Calculated properties

O solute at the Al Σ5(210)[001] STGB (fcc) (interstitial, 2.8 solute atoms per nm²) was studied in r2SCAN, where its closest O-Al approach equals 1.87 Å and its change in grain boundary normal expansion with respect to the clean boundary equals 0.17 Å.
Within r2SCAN, an O<sub>i</sub> center in AlV<sub>2</sub>C (P6<sub>3</sub>/mmc, #194) (most stable site, O next to 3 Al and 2 V) is found to have a d<sub>min</sub>(O-Al) of 1.85 Å, a d<sub>min</sub>(O-V) of 2.14 Å and a shortest distance from O to any Al site of the undistorted host lattice of 1.67 Å.